Mn2NiF6 (space group R3) was studied in r2SCAN+U, where its modulus of rigidity (G) equals 23 GPa and its elastic modulus (E) equals 60 GPa.

WO5Se (space group P2_1/m) was studied in r2SCAN+D4, where its cell volume per atom equals 13.9 Å³ per atom.

Within r2SCAN, zinc-blende boron nitride is found to have an ion-clamped dielectric constant of 4.45, a lowest optical phonon frequency at Γ of 1044 cm^-1 and a max. Gamma-point phonon frequency (incl. LO/TO splitting) of 1302 cm^-1. Experiment gives it an electronic permittivity of 4.5 (zincblende).

Within HSE06, neodymium aluminum borate (space group R32) (remark: 4f levels left out) is found to have a theoretical band gap of 7.13 eV.

Within r2SCAN+rVV10, SnTi6Te (space group Pm-3) is found to have a cell volume per atom of 17.8 Å³ per atom.

Within r2SCAN, MoW2B6 (space group Cmcm) is found to have a modulus of rigidity (G) of 265 GPa and an elastic modulus (E) of 620 GPa.

InBaLiNaKTe3 (space group P3m1) was studied in r2SCAN, where its compression modulus equals 16 GPa.

Within HSE06, ordered Ga0.5Al0.5N (space group P3m1) is found to have a theoretical smallest direct band-gap energy Eg,dir of 4.25 eV.

Within r2SCAN, Hf3Si (space group P42/n) is found to have a formation energy of -0.55 eV per atom.

Within r2SCAN, Bi2Ge2O7 (space group P2_1/c) is found to have a net magnetic moment μ of 0.00 μ_B/atom.

Within r2SCAN+rVV10, the (11-20) Hf2Te3 surface (space group R-3) is found to have an E_vac − EF of 4.58 eV.

Al7O23P5 (space group P1) was studied in r2SCAN, where its compression modulus equals 42 GPa.

Within ensemble Monte Carlo (on r2SCAN's valleys corrected by HSE06), ordered In0.5Ga0.5S (space group R3m) (bands: hse06, direction: fastest, kelvin: 300, field: 100, length: 50) is found to have an average electron velocity over the first 50 nm at 100 kV/cm of 1.44 10⁷ cm/s and an electron drift mobility in the field direction from Monte Carlo simulation of 370 cm2/V·s.

the (110) VY2O5 surface (space group Pnma) was studied in r2SCAN, where its specific surface energy equals 1.02 J/m^2.

Tl2Au3Pr (space group P6_3/mmc) was studied in PBEsol, where its compression modulus equals 80 GPa.

Cu2HgSiSe4 (space group I-42m) (temperature: 300) was studied in Boltzmann equation in r2SCAN, where its directionally averaged lattice thermal conductivity κL at room temperature from the r2SCAN phonon BTE equals 1.36 W/(m K), its minimum principal component of κph(300 K) from the BTE at the r²SCAN level equals 1.16 W/(m K), its anisotropy factor κ_lat(max)/κ_lat(min) at room temperature from the BTE with the r2SCAN meta-GGA equals 1.26, its mean relative spectral width of the phonon modes at room temperature from Boltzmann transport theory at the r²SCAN level equals 4.08 % and its ratio of coherence conductivity κc to total lattice thermal conductivity κL at room temperature (BTE with the r2SCAN functional) equals 7.50 %.

Within Boltzmann equation in r2SCAN, with K's mass set to 132.9, KHg2AlTe4 (space group P3121) (temperature: 300, mass of: K, mass: 132.9) is found to have a κl,avg (300 K, BTE, r2SCAN, mass of one element modified) of 0.23 W/(m K), a maximum directional κL at room temperature from the r2SCAN phonon Boltzmann transport equation with one element's mass modified of 0.28 W/(m K), a r2SCAN BTE phonon thermal conductivity κph in the direction of poorest heat conduction at room temperature, with one element assigned a different mass of 0.14 W/(m K), a ratio of maximum to minimum directional lattice thermal conductivity at room temperature from the Boltzmann transport equation with r2SCAN and an altered atomic mass for one element of 2.04, a κ_lat (avg., isotopically pure, 300 K, r2SCAN-BTE, mass of one element modified) of 0.24 W/(m K) and a mean phonon Γ/ω at room temperature (r2SCAN BTE, atomic mass of one species altered) of 5.60 %.

PbAs2Te4 (space group C2/m) (carriers: holes, per-atom: 0.05) was studied in r2SCAN, where its r2SCAN superconducting transition temperature at a doping of 0.05 holes per atom equals 2.9 K, its Tc (anisotropic, r2SCAN, 0.05 holes/atom) equals 3.2 K, its r2SCAN electron-phonon coupling constant λ at a doping of 0.05 holes per atom equals 0.71 and its logarithmic average phonon frequency ω_log at 0.05 holes per atom in r2SCAN equals 7.3 meV.

ZnPd2S3 (space group I-4m2) was studied in r2SCAN, where its theoretical density equals 5.39 g cm⁻³, its decomposition energy ΔEd (compound minus competing phases) equals 51 meV per atom and its cohesion energy equals 3.66 eV per atom.

MnPdPt2O6 (space group R3) was studied in r2SCAN+U, where its largest atomic magnetic moment equals 4.09 μ_B, its μ0M equals 0.00 T and its min(E_non-FM) − EFM equals -19 meV per magnetic atom.

BeYSi (space group P6_3/mmc) was studied in r2SCAN, where its theoretical density equals 3.98 g cm⁻³, its decomposition energy ΔEd (compound minus competing phases) equals -57 meV per atom, its cohesion energy equals 4.91 eV per atom and its electronic density of states at the Fermi level N(EF) equals 0.41 per eV per atom.

Within r2SCAN+U, VSiO3 (space group R-3) (temperature: 300) (remark: without scattering by spins) is found to have a r2SCAN+U Boltzmann-transport lattice thermal conductivity κl along the highest-κ direction at room temperature of 33.00 W/(m K), a r2SCAN+U BTE mean phonon thermal conductivity at room temperature neglecting phonon-isotope scattering of 32.51 W/(m K), an a-axis lattice thermal conductivity κ_lat at room temperature (r2SCAN+U, phonon BTE) of 33.00 W/(m K), a lattice thermal conductivity along the b axis at room temperature (BTE, r2SCAN+U) of 33.00 W/(m K) and a κL along c at room temperature (r2SCAN+U, phonon BTE) of 31.30 W/(m K).

AlZnON (space group Pmc2_1) was studied in Boltzmann equation in the hybrid HSE06, where its HSE06 BTE fraction of phonon thermal conductivity arising from intermode tunneling at room temperature equals 0.62 %, its HSE06 Boltzmann-transport lattice thermal conductivity anisotropy (highest/lowest direction) at room temperature equals 1.30, its lowest directional lattice thermal conductivity at room temperature from the Boltzmann transport equation with HSE06 equals 23.01 W/(m K), its mean ratio of phonon linewidth to phonon frequency at room temperature from the Boltzmann equation with HSE06 force constants equals 1.04 %, its orientationally averaged κph at room temperature from the BTE with HSE06 force constants equals 26.60 W/(m K) and its isotropically averaged κph for 20 nm grains at room temperature at the HSE06 level equals 6.4 W/(m K).

Within r2SCAN, CdAu2Pd3 (space group P-3m1) is found to have a cell volume per atom of 16.4 Å³ per atom.

Within HSE06, ScLu2LaBa3O9 (space group I4mm) is found to have a lattice thermal conductivity along the most conductive direction at room temperature from the Boltzmann transport equation with HSE06 of 2.48 W/(m K).

NiSc2RuTe2 (space group I-42d) was studied in r2SCAN+rVV10, where its formation energy equals -0.88 eV per atom.

Within HSE06, Ir2CoKTe8 (space group P-1) is found to have a theoretical band gap of 0.30 eV.

Within r2SCAN, beryllium diboride (space group P6/mmm) is found to have a theoretical band gap of 0.00 eV.

Cu4TiSe4 (space group R3m) (temperature: 300, bands: hse06, carriers: electrons, doping: 19) was studied in phonons at Γ and the response to a field (r2SCAN), where its static permittivity entered in the AMSET transport calculation equals 11.9 and its effective polar-mode energy Epo equals 17 meV.

FeV2O6 (space group C2/c) was studied in r2SCANh, where its largest atomic magnetic moment equals 3.50 μ_B, its μ0M equals 0.00 T and its min(E_non-FM) − EFM equals -4 meV per magnetic atom.

Sc2ZrAs2Se (space group Immm) was studied in r2SCAN+rVV10, where its compression modulus equals 102 GPa.

SnInS2 (space group R-3m) was studied in PBEsol, where its modulus of rigidity (G) equals 20 GPa and its elastic modulus (E) equals 55 GPa.